PdRh2Pt [I-4m2, No. 119] by DFT (r2SCAN) => formation energy 0.02 eV per atom
Sc2RuNi [Fm-3m, No. 225] by hybrid DFT (HSE06) (remark: doubtful: it includes the strain energy of another functional's geometry) => formation energy -0.68 eV per atom